Sc$_2$PdAu [Fm$\bar{3}$m] / r2SCAN / formation energy -0.88 eV atom⁻¹